Relaxed structures from a DFT study of these cases:
- H2O adsorbed on a full inhibitor layer of (dimethylamino)dimethyl(octyl)silane (bound by SiMe2(nOct)(NMe2) + H* → SiC10H23* + C2H7N; 2.8 per nm²) on amorphous SiO2 with 4.1 OH per nm²
- the reaction C10H23Si* + H2O → C10H24OSi + H* at a full inhibitor layer of (dimethylamino)dimethyl(octyl)silane (bound by SiMe2(nOct)(NMe2) + H* → SiC10H23* + C2H7N; 2.8 per nm²) on amorphous SiO2 with 4.1 OH per nm²

They can include metastable forms and reference structures, such as a clean host or a free molecule. Learned potentials proposed many of the starting structures, and made any amorphous part.

A slab (C30H78O60Si32), relaxed in r2SCAN+rVV10 with the first 34 atoms held:
200
Lattice="12.0481 0 0 -0.1842 12.0409 0 0 0 37.5" pbc="T T F"
H 6.495 8.504 6
H 1.397 2.37 6.221
H 5.891 4.253 6.189
H 11.44 11.547 6.236
O 0.269 11.591 6.618
O 0.771 2.226 6.933
O 8.161 3.645 7.092
H 10.633 4.226 7.212
Si 6.606 3.958 7.436
Si 6.571 8.685 7.449
Si 0.771 0.764 7.654
O 7.192 10.182 7.743
H 2.94 4.14 7.884
Si 9.444 3.98 8.027
O 5.941 2.668 8.148
O 7.549 7.546 8.092
O 5.076 8.57 8.086
O 2.237 0.405 8.21
O 6.488 5.182 8.481
O 9.145 0.083 8.704
O 11.695 0.874 8.784
O 9.067 5.368 8.81
O 3.884 10.753 8.875
O 9.703 2.679 8.951
Si 7.654 6.183 8.968
Si 7.948 10.878 9.001
Si 3.326 0.06 9.347
Si 10.2 1.178 9.301
Si 4.285 9.267 9.312
O 8.806 9.659 9.647
O 2.968 8.441 9.835
O 6.863 11.426 10.101
O 5.329 9.28 10.562
O 2.308 11.819 10.685
Si 3.008 4.296 9.33
O 3.013 5.892 9.46
O 4.473 1.163 9.663
Si 5.362 2.518 9.666
O 4.376 3.745 9.989
O 1.796 3.596 10.15
O 7.306 6.427 10.532
Si 2.846 7.02 10.573
O 6.531 2.643 10.801
O 10.329 1.088 10.907
Si 9.203 9.465 11.211
O 1.401 6.784 11.275
O 10.7 9.963 11.476
O 11.724 3.262 11.552
O 4.131 7.03 11.579
Si 1.291 3.313 11.667
O 8.995 7.953 11.713
Si 7.108 11.472 11.711
O 9.047 3.165 11.799
Si 10.457 2.342 11.938
Si 4.958 8.403 11.909
Si 7.6 2.448 12.005
Si 7.649 7.084 11.962
Si 1.987 0.29 12.125
O 7.904 0.867 12.076
O 8.2 10.366 12.09
O 1.948 1.92 12.212
O 0.311 11.793 12.324
O 6.4 7.994 12.506
O 1.69 4.573 12.638
Si 1.166 6.117 12.743
O 5.867 11.244 12.727
Si 11.42 10.577 12.783
O 3.961 9.255 12.852
O 7.934 6.02 13.139
O 11.708 6.151 13.348
O 2.718 11.621 13.262
O 10.746 1.815 13.43
O 0.24 9.338 13.364
O 7.113 2.818 13.517
O 1.969 7.172 13.703
O 10.362 11.233 13.83
Si 3.342 10.285 13.936
Si 1.165 8.445 14.355
Si 5.94 11.262 14.377
Si 10.296 0.672 14.486
Si 8.297 6.322 14.701
O 8.747 1.011 14.803
Si 7.368 1.848 14.809
O 9.707 7.127 14.76
O 6.201 0.746 14.877
Si 11.219 6.563 14.873
H 7.187 9.445 14.875
O 2.286 9.481 14.88
O 4.52 10.735 14.921
H 4.454 5.812 15.013
O 7.162 10.405 14.984
O 7.14 7.233 15.372
O 0.159 7.751 15.418
O 8.595 4.96 15.519
H 7.955 4.246 15.707
H 5.479 4.579 15.756
H 10.744 9.726 15.848
O 11.129 0.784 15.853
O 11.337 5.322 15.896
C 4.934 5.506 15.948
H 10.514 4.82 15.984
O 7.265 2.771 16.136
H 4.25 8.583 16.123
H 1.636 11.49 16.192
Si 6.015 6.888 16.568
H 4.136 5.277 16.66
C 10.57 10.153 16.832
C 4.988 8.389 16.898
H 5.591 9.29 17.021
H 9.486 10.245 16.956
Si 11.388 11.801 17.091
H 8.058 0.031 17.227
C 1.203 11.759 17.159
H 1.709 0.75 17.355
H 6.333 0.029 17.597
H 8.839 7.404 17.578
H 10.926 9.433 17.571
H 3.824 10.831 17.726
Si 7.234 2.324 17.765
H 4.441 8.225 17.831
C 7.295 0.466 17.876
H 4.791 2.557 17.881
H 1.598 9.789 17.96
H 9.627 2.67 18.107
H 7.353 5.483 18.109
C 6.958 6.501 18.135
H 8.774 4.172 18.329
C 1.739 10.835 18.259
C 8.109 7.479 18.393
H 7.745 8.515 18.367
C 5.628 2.935 18.475
H 5.562 4.023 18.498
C 8.73 3.104 18.565
C 3.206 11.068 18.6
C 10.983 0.433 18.726
H 3.543 0.095 18.803
H 9.898 0.52 18.768
H 7.507 0.155 18.902
H 11.42 1.408 18.949
H 6.249 6.528 18.974
H 10.763 7.849 19.041
H 1.154 10.965 19.178
H 5.756 10.221 19.275
H 5.501 2.569 19.497
H 11.098 11.786 19.522
H 3.503 9.197 19.637
C 8.826 7.234 19.717
H 9.091 6.173 19.782
H 9.825 9.139 19.768
C 3.676 10.267 19.809
C 10.084 8.076 19.871
C 8.754 2.901 20.085
C 5.143 10.504 20.138
H 8.669 1.833 20.319
H 10.894 3.05 20.277
H 5.302 11.582 20.277
H 0.634 8.629 20.427
H 7.871 3.376 20.53
H 8.137 7.428 20.549
H 10.043 4.533 20.645
H 3.059 10.533 20.677
C 10.001 3.446 20.772
H 7.728 9.838 20.83
C 10.825 7.867 21.184
H 5.545 8.684 21.221
H 11.144 6.819 21.26
C -0.002 8.774 21.308
H 11.717 9.821 21.275
C 5.648 9.767 21.37
C 7.102 10.096 21.693
H 7.201 11.181 21.824
H 10.137 8.04 22.018
H 5.02 10.017 22.234
C 10.053 3.105 22.256
H 10.086 2.015 22.374
H 0.121 3.429 22.478
H 1.732 9.162 22.513
H 1.168 7.508 22.592
C 0.827 8.549 22.569
H 9.123 3.433 22.738
H 7.566 8.302 22.824
H 11.179 4.82 22.874
C 7.617 9.388 22.938
C 11.24 3.731 22.977
H 8.655 9.652 23.151
H 7.019 9.654 23.813
H 11.769 9.908 23.846
C 0.079 8.874 23.857
H 11.26 8.226 23.995
H 0.542 5.902 24.279
H 11.332 2.255 24.528
C 11.312 3.348 24.45
H 1.387 3.583 24.701
H 0.719 8.751 24.731
H 10.391 3.672 24.951
C 0.468 3.925 25.19
C 0.468 5.447 25.267
H 11.596 5.814 25.73
H 1.308 5.815 25.859
H 0.492 3.513 26.204

A molecule (C10H24OSi), relaxed in r2SCAN+rVV10:
36
C10H24OSi
Si -2.498 -1.569 -0.902
C -0.844 -2.297 -0.418
H -0.761 -2.381 0.669
H -0.002 -1.699 -0.769
H -0.73 -3.305 -0.828
C -3.833 -2.725 -0.291
H -3.826 -2.792 0.8
H -4.823 -2.381 -0.597
H -3.696 -3.738 -0.677
C 4.73 0.94 2.253
C 3.942 1.039 0.954
C 2.435 1.077 1.177
C 1.633 1.164 -0.113
C 0.127 1.206 0.112
C -0.668 1.247 -1.186
C -2.182 1.319 -0.997
C -2.793 0.147 -0.215
H 4.521 1.793 2.903
H 5.805 0.915 2.072
H 4.463 0.035 2.804
H 4.247 1.936 0.405
H 4.186 0.189 0.308
H 2.13 0.182 1.733
H 2.185 1.93 1.82
H 1.943 2.053 -0.677
H 1.877 0.304 -0.75
H -0.128 2.082 0.723
H -0.164 0.33 0.702
H -0.346 2.116 -1.771
H -0.42 0.37 -1.794
H -2.653 1.363 -1.983
H -2.431 2.26 -0.491
H -2.456 0.162 0.828
H -3.879 0.285 -0.166
O -2.593 -1.387 -2.548
H -2.496 -2.171 -3.089
